## B20 RhSn
the RPA on formation and cohesion (on r²SCAN's orbitals) results
RPA cohesive energy: 5.02 eV per atom

## Bi3In4P (P-43m, No. 215)
r²SCAN+rVV10 results
volume: 34.3 Å3/atom

## Ta5Ge3 (I4/mcm)
DFT (r2SCAN) results
B0: 215 GPa

## LaLiNi (Cmcm, No. 63)
DFT (r2SCAN) results
volume: 23.0 Å3/atom